According to r2SCAN, La5NiSnAs (Fmmm) has a volume of 29.9 Å³ per atom.